Computed values

An O atom (neighbours Zn at 1.89 Å (which has 3 O), In at 2.11 Å (5 O), In at 2.17 Å (5 O); 2.7 Å from the defect) at an O vacancy (charge 0; the missing O was bonded to 2 Ga and 1 Zn; nearest metals Ga at 1.4 Å, Ga at 1.6 Å, Zn at 2.2 Å, Ga at 3.3 Å and In at 3.3 Å) in low-density a-InGaZnO4 (ρ = 5.24 g/cm³) (broadened by 1 eV, energy scale aligned to the experimental peak of ZnO) was studied in r2SCAN with half a core hole (remark: not checked against measurements; a learned potential made the glass), where its maximum cross-section σ_max of the 1st of 3 O K-edge absorption peaks equals 1.30 Mb, its peak absorption cross section at the oxygen K edge (2nd peak out of 3) equals 0.79 Mb and its σ_abs at the 3rd of 3 O K-edge peaks equals 0.43 Mb.
Within rev-vdW-DF2//r2SCAN+rVV10, iPrOH adsorbed on hydroxylated monoclinic HfO2(-111), with 2.3 terminal OH, 2.3 bridging OH and 2.3 H2O per nm² (coverage 0.76 per nm², intact) (remark: not checked against measurements) is found to have an adsorption energy E_ads (negative = exothermic) of -1.11 eV.